Relaxed structures from a DFT study of these cases:
- C on O's site with added H near the interface of amorphous Al2O3 on amorphous In3GaZn2O8
- C on O's site near the interface of amorphous Al2O3 on amorphous In3GaZn2O8

They can include metastable forms and reference structures, such as a clean host or a free molecule. Learned potentials proposed many of the starting structures, and made any amorphous part.

A periodic cell (Al52CGa10In30O157Zn20, charge -1, net moment 1 μB), relaxed in r2SCAN:
270
Lattice="11 0 0 0 11 0 0 0 26.1985" pbc="T T T"
O 0.345 10.063 0.221
O 7.553 9.466 0.27
In 8.29 3.503 0.354
In 2.563 3.735 0.66
O 5.58 7.139 0.722
Zn 6.936 0.231 0.82
Zn 3.624 0.318 0.769
O 9.235 5.171 1.037
Ga 5.747 5.237 1.065
In 3.483 7.433 1.117
In 9.411 9.116 1.097
O 5.974 3.174 1.162
O 1.321 7.735 1.204
O 3.863 5.201 1.436
In 0.088 6.033 1.418
Zn 0.057 2.397 1.624
O 9.189 2.23 1.703
O 3.283 9.666 1.744
O 3.297 2.018 1.913
Zn 1.35 9.719 1.969
O 1.048 3.948 2.28
O 5.849 0.097 2.434
O 9.427 7.494 2.418
O 0.869 0.776 2.579
O 8.856 10.528 2.581
Zn 8.462 5.712 2.726
In 5.326 2.108 2.796
O 6.533 5.586 2.786
O 3.947 7.258 3.179
Zn 4.138 5.19 3.432
Ga 10.325 0.09 3.529
Ga 2.345 1.536 3.471
Zn 8.868 2.73 3.517
O 0.561 6.498 3.611
O 0.238 9.434 3.631
In 4.299 9.455 3.562
O 7.162 1.967 3.927
O 9.447 4.495 4.025
Ga 10.194 7.729 4.114
In 7.277 10.704 4.148
O 4.707 3.518 4.208
O 6.162 8.928 4.229
O 3.57 0.376 4.267
In 0.648 4.424 4.313
Zn 2.304 7.119 4.269
O 10.046 1.518 4.603
In 6.432 6.884 4.553
O 2.65 5.288 4.814
O 1.781 2.574 4.885
O 8.549 7.13 5.012
O 2.93 8.725 5.193
Zn 1.173 9.499 5.372
In 6.321 2.886 5.613
O 8.875 10.178 5.559
O 6.873 4.995 5.672
O 10.858 8.093 5.888
Zn 4.335 0.497 6.033
O 6.373 0.503 5.981
In 8.974 4.985 6.069
In 3.148 3.887 6.176
O 5.119 6.883 6.199
O 0.126 4.85 6.307
In 9.177 1.054 6.478
Zn 1.176 1.607 6.522
O 4.523 2.369 6.596
O 8.126 2.954 6.741
In 8.902 8.415 6.828
O 1.143 10.679 6.85
Zn 0.399 6.571 7.064
In 3.884 8.229 7.066
Zn 5.867 5.484 7.286
O 10.607 2.08 7.47
O 4.331 10.258 7.553
O 2.127 2.845 7.732
O 9.375 6.429 7.652
O 1.784 7.78 7.844
O 7.156 8.715 7.903
O 4.165 4.723 8.025
In 6.461 10.752 7.983
Ga 0.915 9.489 8.205
O 8.38 0.558 8.385
In 4.004 2.54 8.671
In 7.763 2.79 8.832
O 10.16 9.157 8.751
O 5.95 1.711 8.904
O 6.813 4.851 8.893
In 0.375 3.071 9.082
O 4.408 7.957 9.144
Zn 8.626 5.615 9.239
O 9.422 3.872 9.69
Zn 2.235 7.554 9.791
In 6.555 8.119 9.819
O 1.814 9.653 9.818
In 3.985 10.054 9.782
O 3.322 1.004 9.879
In 4.747 5.279 9.982
O 6.116 10.156 10.141
In 9.252 0.143 10.217
O 10.899 1.339 10.295
O 1.797 3.919 10.333
Ga 10.103 8.098 10.313
O 8.472 7.209 10.398
Zn 1.579 0.505 10.592
O 0.479 6.962 10.585
O 4.583 3.307 10.667
O 7.917 1.729 10.848
Zn 5.9 1.674 10.898
O 3.16 6.399 11.031
O 5.979 6.503 11.124
Ga 2.947 2.988 11.538
O 9.784 9.539 11.508
In 9.157 3.068 11.819
In 1.358 5.448 11.848
O 3.795 9.477 11.869
O 2.079 1.529 12.183
Zn 7.806 6.441 12.152
In 4.482 7.464 12.304
O 10.794 4.116 12.367
O 7.86 4.573 12.588
O 5.327 1.208 12.656
O 6.231 8.536 12.725
Zn 5.54 10.325 12.718
O 2.931 4.306 12.8
O 9.915 1.542 13.188
Ga 9.9 8.956 13.285
In 2.383 9.519 13.414
Ga 0.76 1.467 13.455
O 8.673 7.569 13.51
O 0.568 8.273 13.627
O 0.911 5.655 14.046
O 3.371 7.714 14.005
Al 10.923 4.239 14.104
Ga 5.887 2.013 14.188
O 5.636 3.857 14.232
Al 7.476 4.218 14.277
Zn 3.8 4.406 14.41
C 1.232 10.912 14.426
O 7.676 2.427 14.492
In 7.119 8.536 14.601
O 6.395 10.518 14.635
O 0.919 2.909 14.653
O 9.426 9.936 14.814
Al 0.707 7.094 14.935
O 9.409 4.528 14.96
In 9.173 1.103 15.147
O 7.237 5.702 15.348
Al 3.603 7.591 15.8
O 5.253 1.575 15.939
O 4.027 5.773 15.87
Al 8.944 5.972 15.916
O 10.177 7.271 15.861
O 5.587 7.697 15.93
O 3.118 9.401 16.04
O 1.901 6.902 16.195
Al 1.696 10.533 16.244
Al 6.224 0.108 16.266
O 3.006 3.525 16.254
Al 9.736 8.978 16.327
Al 1.21 2.625 16.403
Al 5.742 5.869 16.399
O 10.382 2.09 16.64
O 8.041 8.494 16.616
Al 2.338 5.204 16.707
O 7.895 0.413 16.783
O 2.016 1.132 16.922
Al 4.538 2.873 16.961
O 0.665 4.29 17.044
O 0.245 9.714 17.018
O 5.719 4.2 17.227
Al 9.791 3.587 17.414
O 5.537 9.902 17.35
O 8.892 5.166 17.492
Al 6.49 8.291 17.498
Al 3.877 9.462 17.656
O 8.036 2.904 17.819
O 3.914 7.737 17.872
O 6.62 6.429 17.954
Al 7.266 4.483 18.106
Al 7.94 1.254 18.336
O 2.591 10.302 18.413
O 4.18 2.068 18.468
O 2.551 5.352 18.457
Al 2.529 1.154 18.778
Al 0.84 9.644 18.764
O 1.421 2.588 18.911
Al 2.773 7.019 19
O 6.455 0.675 19.12
Al 1.147 4.386 19.13
O 10.157 3.487 19.204
O 1.327 7.992 19.159
O 6.843 8.6 19.219
O 9.28 0.886 19.437
O 10.159 9.109 19.357
O 0.034 5.737 19.483
O 0.743 0.238 19.639
Al 10.862 1.872 19.616
Al 7.213 6.872 19.68
O 7.5 4.779 19.861
Al 10.674 7.439 19.926
Al 5.057 1.616 19.981
Al 9.418 5.046 19.989
O 8.925 6.827 20.031
Al 6.333 10.113 20.147
Al 9.405 10.336 20.329
O 4.672 9.373 20.415
O 3.371 0.948 20.461
O 3.429 6.827 20.611
O 5.927 6.459 20.847
O 5.883 2.95 20.938
O 1.855 4.335 20.932
O 7.865 10.076 21.088
Al 6.126 4.733 21.318
O 5.651 0.485 21.399
O 0.397 1.933 21.352
Al 4.847 7.835 21.418
Al 0.896 0.207 21.534
Al 3.772 10.507 21.484
O 0.142 7.448 21.644
O 2.046 9.85 21.58
O 9.806 4.639 21.668
Al 2.928 5.545 21.688
O 10.33 10.447 21.808
Al 1.377 3.118 22.119
O 4.357 4.642 22.249
Al 6.463 1.833 22.266
Al 1.69 8.162 22.434
O 6.144 8.526 22.457
Al 0.085 5.772 22.554
O 8.137 2.27 22.742
O 3.552 8.238 22.679
Al 7.513 9.481 22.713
O 7.161 4.879 22.845
O 1.844 6.303 22.849
O 2.769 2.435 23.032
Al 8.797 4.09 23.026
O 4 10.919 23.292
O 0.635 4.063 23.356
O 1.016 0.437 23.463
Al 4.126 3.455 23.548
O 8.969 8.861 23.52
Al 10.405 9.955 23.478
O 5.578 2.444 23.694
O 7.061 10.994 23.677
O 9.8 5.91 23.789
Al 2.667 0.867 23.892
O 0.728 8.812 23.899
Al 8.385 1.281 24.238
Al 6.514 5.763 24.27
O 4.928 6.368 24.255
Al 4.114 7.873 24.277
Al 5.399 10.731 24.378
Al 9.203 7.36 24.48
O 9.81 0.285 24.597
O 9.339 3.438 24.64
O 7.516 7.092 24.927
Al 0.063 3.851 24.981
O 5.264 9.087 25.003
O 3.989 3.384 25.326
Al 0.526 0.601 25.355
O 2.764 7.994 25.392
O 2.349 0.6 25.565
Al 5.673 2.584 25.603
O 6.585 4.572 25.588
O 7.442 1.759 25.669
Al 0.996 8.395 25.659
O 5.172 0.764 25.819
O 10.245 7.748 25.845
O 0.461 2.324 25.866
Al 6.506 8.193 25.901
O 1.01 4.954 25.99

A periodic cell (Al52CGa10In30O157Zn20), relaxed in r2SCAN:
270
Lattice="11 0 0 0 11 0 0 0 26.1985" pbc="T T T"
O 7.539 9.465 0.25
O 0.334 10.062 0.213
In 8.235 3.509 0.403
In 2.551 3.738 0.649
O 5.537 7.153 0.623
Zn 6.939 0.231 0.817
Zn 3.6 0.333 0.781
O 9.224 5.176 1.001
Ga 5.726 5.262 1.049
In 3.466 7.449 1.105
In 9.397 9.109 1.085
O 5.97 3.184 1.156
O 1.318 7.728 1.161
O 3.849 5.213 1.419
In 0.088 6.025 1.421
Zn 0.045 2.405 1.638
O 9.176 2.233 1.712
O 3.271 9.669 1.738
O 3.288 2.032 1.913
Zn 1.337 9.719 1.964
O 1.036 3.966 2.272
O 5.849 0.104 2.428
O 9.447 7.485 2.401
O 0.863 0.781 2.577
O 8.854 10.522 2.571
O 6.529 5.631 2.748
Zn 8.461 5.722 2.711
In 5.322 2.112 2.797
O 3.945 7.263 3.165
Zn 4.127 5.193 3.423
Ga 10.318 0.086 3.531
Ga 2.339 1.54 3.475
Zn 8.868 2.735 3.533
O 0.575 6.508 3.605
O 0.241 9.434 3.629
In 4.293 9.461 3.562
O 7.158 1.973 3.928
O 9.445 4.51 4.012
Ga 10.201 7.73 4.11
In 7.272 10.709 4.148
O 4.71 3.529 4.202
O 6.159 8.933 4.218
O 3.576 0.388 4.264
In 0.65 4.435 4.315
Zn 2.315 7.124 4.284
O 10.047 1.519 4.602
In 6.426 6.894 4.558
O 2.654 5.291 4.82
O 1.775 2.58 4.886
O 8.549 7.139 5.001
O 2.939 8.733 5.2
Zn 1.174 9.499 5.38
O 8.879 10.184 5.549
In 6.317 2.891 5.616
O 6.866 5.005 5.662
O 10.858 8.096 5.888
Zn 4.335 0.504 6.038
O 6.376 0.508 5.986
In 8.969 5.003 6.062
In 3.145 3.889 6.186
O 5.127 6.907 6.221
O 0.119 4.86 6.304
In 9.167 1.06 6.476
Zn 1.173 1.604 6.522
O 4.522 2.375 6.604
O 8.129 2.965 6.736
In 8.903 8.425 6.824
O 1.17 10.677 6.859
Zn 0.4 6.58 7.07
In 3.887 8.257 7.085
Zn 5.864 5.487 7.288
O 10.607 2.054 7.489
O 4.33 10.289 7.582
O 2.125 2.84 7.739
O 9.372 6.443 7.653
O 1.784 7.787 7.859
O 7.161 8.735 7.905
O 4.169 4.715 8.036
In 6.458 10.767 7.995
Ga 0.934 9.502 8.226
O 8.377 0.569 8.39
In 3.993 2.534 8.69
In 7.768 2.797 8.831
O 10.175 9.184 8.779
O 5.945 1.719 8.916
O 6.826 4.847 8.886
In 0.378 3.047 9.095
Zn 8.634 5.623 9.246
O 4.401 7.999 9.17
O 9.435 3.879 9.698
Zn 2.263 7.563 9.806
In 6.563 8.12 9.811
O 1.842 9.656 9.839
In 4.003 10.078 9.834
O 3.321 1.027 9.953
In 4.763 5.251 9.99
In 9.263 0.148 10.214
O 6.139 10.158 10.178
O 10.917 1.333 10.334
Ga 10.12 8.113 10.332
O 1.811 3.87 10.353
O 8.49 7.226 10.402
O 0.503 6.991 10.626
Zn 1.581 0.473 10.651
O 4.582 3.297 10.711
O 7.927 1.743 10.845
Zn 5.911 1.692 10.911
O 3.179 6.372 11.027
O 5.995 6.494 11.094
O 9.824 9.557 11.536
Ga 2.942 2.945 11.578
In 9.152 3.079 11.829
In 1.366 5.428 11.821
O 3.87 9.493 11.947
Zn 7.819 6.504 12.168
O 2.083 1.475 12.27
In 4.511 7.443 12.296
O 10.832 4.048 12.38
O 7.901 4.623 12.603
O 5.386 1.183 12.671
O 6.318 8.46 12.716
Zn 5.666 10.293 12.692
O 2.874 4.271 12.848
O 9.861 1.474 13.188
Ga 9.916 9.02 13.317
Ga 0.678 1.465 13.446
O 8.757 7.589 13.541
In 2.67 9.559 13.665
O 0.634 8.598 13.899
O 0.793 5.806 13.953
O 3.442 7.592 14.025
Al 10.94 4.293 14.103
Ga 5.883 2.05 14.185
O 5.649 3.898 14.221
Al 7.495 4.25 14.279
Zn 3.837 4.51 14.388
O 7.672 2.459 14.494
C 1.254 10.913 14.508
O 0.893 2.907 14.64
In 7.133 8.475 14.627
O 6.344 10.422 14.658
O 9.431 9.982 14.856
O 9.431 4.525 14.992
Al 0.732 7.174 14.985
In 9.116 1.113 15.185
O 7.266 5.727 15.361
O 5.226 1.557 15.902
O 4.047 5.771 15.929
Al 8.975 5.97 15.949
O 10.192 7.277 15.907
Al 3.649 7.628 15.889
O 3.136 9.371 15.862
O 5.615 7.68 15.985
O 3.002 3.521 16.239
O 1.917 6.87 16.219
Al 6.131 0.047 16.271
Al 9.749 8.986 16.343
Al 1.201 2.626 16.387
Al 5.766 5.858 16.419
Al 1.824 10.451 16.386
O 10.381 2.07 16.64
O 8.063 8.501 16.649
Al 2.361 5.179 16.707
O 7.805 0.409 16.778
O 2.054 1.146 16.844
Al 4.536 2.864 16.93
O 0.652 4.283 17.022
O 0.265 9.693 17.022
O 5.738 4.172 17.213
Al 9.781 3.568 17.399
O 5.494 9.857 17.418
O 8.888 5.149 17.52
Al 6.526 8.286 17.52
O 8.042 2.878 17.833
O 3.848 7.733 17.907
O 6.622 6.404 17.983
Al 7.265 4.449 18.117
Al 7.896 1.222 18.341
Al 4.055 9.408 18.326
O 2.551 10.283 18.26
O 4.203 2.047 18.44
O 2.532 5.29 18.46
Al 2.552 1.168 18.714
Al 0.798 9.616 18.756
O 1.419 2.558 18.862
Al 2.691 6.951 18.978
Al 1.096 4.357 19.104
O 6.453 0.62 19.177
O 10.192 3.489 19.191
O 1.314 7.995 19.202
O 6.811 8.553 19.271
O 10.121 9.084 19.336
O 9.303 0.889 19.37
O 0.023 5.749 19.455
O 0.729 0.198 19.624
Al 10.868 1.849 19.574
Al 7.195 6.819 19.708
O 7.485 4.742 19.876
Al 10.638 7.429 19.938
Al 5.063 1.568 19.967
Al 9.417 5.033 19.973
O 8.904 6.802 20.059
O 4.499 9.382 20.138
Al 6.347 10.015 20.296
Al 9.453 10.372 20.295
O 3.342 0.909 20.395
O 3.406 6.782 20.574
O 1.812 4.326 20.925
O 5.906 6.408 20.878
O 5.889 2.856 20.971
O 7.936 10.234 21.087
O 0.392 1.917 21.318
Al 6.11 4.654 21.325
Al 4.795 7.787 21.301
O 5.54 0.388 21.396
Al 0.903 0.202 21.518
Al 3.763 10.508 21.482
O 2.044 9.846 21.567
O 9.819 4.632 21.652
Al 2.917 5.508 21.674
O 0.124 7.427 21.65
O 10.36 10.417 21.788
O 6.13 8.804 21.98
Al 1.344 3.106 22.11
O 4.338 4.582 22.22
Al 6.477 1.696 22.304
Al 1.671 8.165 22.41
Al 0.088 5.757 22.554
O 3.59 8.282 22.591
O 8.14 2.284 22.695
Al 7.519 9.579 22.668
O 7.156 4.855 22.833
O 1.863 6.313 22.836
O 2.738 2.411 23.01
Al 8.786 4.079 22.984
O 3.953 10.917 23.304
O 0.622 4.055 23.359
O 0.987 0.429 23.463
Al 4.114 3.401 23.522
O 8.928 8.885 23.495
Al 10.394 9.981 23.471
O 7.005 0.085 23.585
O 5.559 2.388 23.693
O 9.79 5.878 23.794
Al 2.627 0.862 23.899
O 0.708 8.809 23.876
O 4.96 6.428 24.086
Al 6.507 5.751 24.24
Al 4.103 7.9 24.217
Al 8.497 1.478 24.266
Al 9.2 7.364 24.442
Al 5.381 10.793 24.358
O 9.794 0.31 24.596
O 9.31 3.347 24.607
O 5.348 9.088 24.824
O 7.507 7.096 24.861
Al 0.033 3.85 24.984
O 3.975 3.381 25.303
Al 0.504 0.605 25.373
O 2.779 8.042 25.352
O 2.325 0.619 25.575
Al 5.655 2.579 25.6
O 6.552 4.587 25.574
Al 0.986 8.402 25.636
O 7.427 1.775 25.664
O 5.158 0.757 25.835
O 10.227 7.765 25.811
Al 6.509 8.204 25.838
O 0.431 2.329 25.873
O 0.993 4.954 25.977

A periodic cell (Al52CGa10In30O157Zn20), relaxed in r2SCAN:
270
Lattice="11 0 0 0 11 0 0 0 26.1985" pbc="T T T"
O 7.53 9.476 0.241
O 0.312 10.076 0.213
In 8.232 3.509 0.401
In 2.555 3.744 0.663
O 5.54 7.18 0.651
Zn 6.905 0.23 0.795
Zn 3.575 0.332 0.753
O 9.222 5.17 1.017
Ga 5.731 5.285 1.053
In 3.453 7.457 1.085
O 1.298 7.737 1.144
In 9.385 9.106 1.079
O 5.974 3.177 1.156
O 3.855 5.218 1.426
In 0.084 6.025 1.413
Zn 0.048 2.386 1.633
O 9.177 2.225 1.707
O 3.265 9.674 1.732
O 3.294 2.015 1.916
Zn 1.329 9.715 1.958
O 1.041 3.947 2.272
O 5.861 0.093 2.436
O 9.456 7.482 2.401
O 0.87 0.771 2.59
O 8.869 10.496 2.6
Zn 8.465 5.711 2.728
In 5.333 2.106 2.801
O 6.527 5.631 2.766
O 3.928 7.27 3.151
Zn 4.148 5.194 3.431
Ga 2.356 1.517 3.485
Zn 8.877 2.715 3.533
Ga 10.333 0.07 3.55
O 0.583 6.49 3.597
O 0.263 9.422 3.649
In 4.302 9.447 3.55
O 7.163 1.959 3.94
O 9.451 4.49 4.022
Ga 10.217 7.719 4.111
O 4.72 3.518 4.218
O 6.159 8.927 4.25
In 7.29 10.694 4.16
O 3.595 0.367 4.283
In 0.662 4.418 4.314
Zn 2.317 7.111 4.283
O 10.041 1.5 4.619
In 6.45 6.885 4.588
O 2.667 5.277 4.827
O 1.79 2.556 4.9
O 8.571 7.125 5.011
O 2.954 8.709 5.217
Zn 1.193 9.484 5.4
In 6.337 2.876 5.634
O 8.894 10.167 5.587
O 6.888 4.984 5.683
O 10.886 8.066 5.894
Zn 4.382 0.473 6.048
O 6.425 0.508 6.022
In 8.989 4.97 6.08
In 3.163 3.861 6.184
O 5.141 6.858 6.24
O 0.136 4.836 6.303
In 9.17 1.045 6.506
Zn 1.199 1.579 6.545
O 4.539 2.347 6.625
O 8.136 2.948 6.782
In 8.94 8.397 6.844
O 1.211 10.648 6.895
Zn 0.419 6.548 7.08
In 3.891 8.208 7.089
Zn 5.892 5.452 7.323
O 10.625 2.047 7.482
O 4.4 10.242 7.584
O 9.388 6.405 7.674
O 2.136 2.839 7.763
O 1.801 7.736 7.89
O 7.18 8.715 7.898
In 6.518 10.754 8.027
O 4.184 4.681 8.064
Ga 0.948 9.456 8.246
O 8.411 0.58 8.463
In 4.004 2.501 8.707
O 10.194 9.117 8.774
In 7.794 2.801 8.887
O 6.852 4.827 8.918
O 5.964 1.702 8.98
In 0.379 3.014 9.109
O 4.418 7.945 9.168
Zn 8.674 5.588 9.286
O 9.478 3.86 9.778
In 6.567 8.021 9.765
In 4.042 10.042 9.78
O 3.318 0.966 9.911
Zn 2.221 7.527 9.865
O 1.872 9.596 9.856
In 4.683 5.234 10.024
O 6.231 10.073 10.23
In 9.243 0.197 10.327
O 10.957 1.292 10.335
Ga 10.096 8.096 10.349
O 8.477 7.194 10.431
O 1.73 3.834 10.452
Zn 1.603 0.413 10.651
O 0.466 6.97 10.692
O 4.499 3.275 10.762
O 7.937 1.805 10.937
Zn 5.903 1.808 10.964
O 3.129 6.348 11.105
O 5.954 6.445 11.1
O 9.8 9.55 11.548
Ga 2.853 2.9 11.656
In 1.275 5.395 11.918
O 4.048 9.478 11.855
In 9.223 3.069 11.973
Zn 7.81 6.537 12.232
O 2.15 1.321 12.326
In 4.515 7.421 12.32
Zn 5.94 10.216 12.382
O 5.449 1.075 12.661
O 10.833 4.033 12.665
O 7.948 4.658 12.675
O 6.41 8.345 12.733
O 2.808 4.218 12.929
O 9.907 1.244 13.162
Ga 9.855 9.124 13.348
Ga 0.73 1.118 13.522
O 8.832 7.606 13.593
In 3.138 9.917 13.643
O 0.781 5.898 14
O 3.519 7.84 14.053
O 0.619 8.914 14.072
Ga 5.964 1.941 14.175
O 5.694 3.795 14.219
Al 7.512 4.219 14.319
O 7.752 2.415 14.426
Al 0.106 4.249 14.435
Zn 3.885 4.35 14.404
C 1.204 10.344 14.403
O 0.903 2.609 14.639
O 6.306 10.406 14.641
In 7.155 8.492 14.663
O 9.313 9.969 14.92
Al 0.756 7.288 15.011
In 9.189 1.112 15.203
O 9.429 4.43 15.202
O 7.268 5.708 15.38
O 4.05 5.774 15.829
O 5.286 1.538 15.912
O 10.224 7.301 15.931
Al 3.695 7.641 15.862
Al 8.967 6.021 15.992
O 5.632 7.673 15.993
O 3.313 9.436 16.144
O 3.058 3.496 16.221
O 1.978 6.98 16.194
Al 6.189 0.031 16.27
Al 1.793 10.406 16.317
Al 1.26 2.59 16.407
O 0.697 4.385 16.427
Al 5.748 5.859 16.417
Al 9.729 8.984 16.394
Al 2.363 5.209 16.591
O 10.4 2.076 16.711
O 8.072 8.411 16.689
O 7.849 0.419 16.777
O 2.063 1.07 16.797
Al 4.566 2.84 16.928
O 0.252 9.698 17.029
Al 9.687 3.627 17.233
O 5.711 4.189 17.221
O 5.592 9.855 17.434
O 8.886 5.236 17.588
Al 6.522 8.257 17.561
O 8.008 2.938 17.757
O 3.908 7.673 17.903
O 6.594 6.391 18.005
Al 3.967 9.419 17.952
Al 7.237 4.508 18.131
Al 7.875 1.284 18.316
O 4.173 2.032 18.423
O 2.422 5.308 18.36
O 2.527 10.289 18.351
O 1.413 2.649 18.645
Al 2.514 1.153 18.69
Al 0.81 9.653 18.763
Al 2.677 6.963 18.934
O 6.436 0.687 19.145
O 10.223 3.566 19.05
Al 1.14 4.385 19.235
O 1.29 8.004 19.161
O 6.824 8.548 19.293
O 10.124 9.142 19.343
O 9.271 0.956 19.352
Al 10.841 1.906 19.437
O 0.722 0.293 19.539
O 0.062 5.771 19.513
Al 7.192 6.828 19.736
O 7.48 4.759 19.888
Al 9.418 5.06 19.909
Al 10.634 7.471 19.93
Al 5.028 1.601 19.961
O 8.913 6.825 20.023
O 4.494 9.401 20.125
Al 6.29 10.042 20.238
Al 9.402 10.429 20.269
O 3.277 0.983 20.41
O 3.386 6.768 20.528
O 1.881 4.304 20.923
O 5.884 6.428 20.881
O 5.854 2.893 20.965
O 7.885 10.264 21.049
O 0.407 2.002 21.196
Al 4.764 7.842 21.234
Al 6.09 4.682 21.337
Al 0.892 0.276 21.448
O 5.513 0.427 21.36
Al 3.73 10.527 21.41
O 1.999 9.875 21.514
O 9.804 4.645 21.604
O 0.082 7.489 21.649
Al 2.926 5.545 21.688
O 10.335 10.511 21.741
O 6.096 8.804 22.009
Al 1.341 3.112 22.116
Al 6.456 1.719 22.287
O 4.335 4.623 22.253
Al 1.643 8.203 22.386
Al 0.042 5.791 22.519
O 3.544 8.258 22.564
Al 7.487 9.602 22.632
O 8.122 2.314 22.681
O 7.138 4.88 22.84
O 1.809 6.326 22.8
O 2.735 2.448 23.026
Al 8.781 4.118 22.968
O 0.585 4.07 23.337
O 3.931 10.915 23.257
O 0.97 0.509 23.392
O 8.915 8.918 23.446
Al 10.373 10.021 23.412
Al 4.111 3.428 23.539
O 6.98 0.107 23.557
O 5.548 2.406 23.692
O 9.734 5.903 23.743
Al 2.616 0.87 23.857
O 0.699 8.875 23.857
Al 8.486 1.504 24.245
Al 6.489 5.772 24.248
O 4.929 6.434 24.15
Al 4.079 7.915 24.193
Al 5.355 10.799 24.322
Al 9.172 7.4 24.404
O 9.788 0.33 24.563
O 9.303 3.364 24.598
O 7.486 7.131 24.845
O 5.313 9.105 24.824
Al 0.035 3.837 24.974
Al 0.49 0.606 25.346
O 3.975 3.388 25.32
O 2.752 8.054 25.334
O 2.309 0.587 25.529
Al 5.648 2.575 25.601
O 6.559 4.617 25.592
Al 0.964 8.428 25.615
O 7.42 1.781 25.651
O 5.143 0.755 25.816
O 10.21 7.781 25.774
Al 6.483 8.224 25.829
O 0.429 2.321 25.866
O 0.987 4.945 25.973
